DFT results

NbSSe [R3m] by r2SCAN+D3(BJ) → calculated electronic band gap 0.00 eV